Computed values

Q: What does r²SCAN ΔSCF on r²SCAN+rVV10 geometries give for a C atom (in C4H11O2Si; bonded to 3 H and O) of the adsorbed product of the step O-Si(nPr)(OMe)2* + H2O → O-Si(nPr)(OH)(OMe)* + MeOH (earlier: Si(nPr)(OMe)3 binds at O-H and loses OMe as MeOH) on α-cristobalite SiO$_2$(101) surface with 4.9 single silanol groups per nm² (coverage 0.61 per nm²) (remark: its lab check passed, but had no case like this; the product may have lower forms)?
A: The C 1s binding energy (referenced to the vacuum level of the adsorbate-free surface, calibrated to one measured line) is 292.08 eV.